formula  system  functional  remark  calculated mean energy of the As s level in the gap (above the valence band edge) [eV]  calculated bottom of the As s level in the gap (above the valence band edge) [eV]  calculated top of the As s level in the gap (above the valence band edge) [eV]  filling of the As s level in the gap [%]  share on As of the As s level in the gap [%]
β-Ga2O3 (C2/m) with substitutional As_Ga at a concentration of 3.2×10²¹ cm⁻³ (8.33% of Ga sites)  periodic array of neutral dopants, site beside 6 O, at the undoped r2SCAN lattice, site symmetry m, no spin-orbit coupling  r2SCAN meta-GGA  not checked against measurements  1.76  1.27  1.96  100  29